Computed values

Within r2SCAN, PdGa₂ (space group Fm-3m, No. 225) is found to have a Pd 4d contribution to N(EF) in states per eV per Pd atom of 0.18, a Ga 4s contribution to N(EF) in states per eV per Ga atom of 0.075 and a Ga 4p contribution to N(EF) in states per eV per Ga atom of 0.33.